GGA-PBEsol run on RhIrAl2 (space group #225) finished: c44 = 128.8 GPa, polycrystalline Poisson's ratio ν (Hill average) = 0.312, polycrystalline longitudinal sound velocity = 5.751 km/s, transverse wave speed c_T in a polycrystalline solid = 3.009 km/s, elastic Debye temperature θ_D = 423.3 K